crystal & system & method & remark & bond-averaged F–Y ICOHP for added F with 4-fold Y coordination and at least one bonded Y more than 0.6 Å above it [eV] & average ICOBI(F–Y) (added F bound to 4 Y, one or more of which sit over 0.6 Å above it) \\
\hline
bixbyite-type Y2O3(111) prefluorinated with 3.1 F/nm² in bridge sites, after uptake of 2.1 HF/nm² & 1.94 nm² surface cell & r2SCAN+rVV10 & from a provisional projection & -2.29 & 0.22 \\